Simulation summary

The band of the O-H stretch of hydrogen-bonded OH bonded to Si (mixed with the O-H stretch of weakly hydrogen-bonded OH bonded to Si; the higher in wavenumber of 2 such; one mode per cell) at the reacting site before the step O-H* + O-Si(nPr)Cl2* → (O)2Si(nPr)Cl* + HCl (earlier: Si(nPr)Cl3 binds at O-H and loses Cl as HCl) on amorphous SiO2 with 4.1 OH per nm² (1.5 nm² cell) was studied in DFT-PBEsol (remark: one small patch, and a learned potential made the glass), where its mean bond distance of the stretching bonds equals 0.981 Å.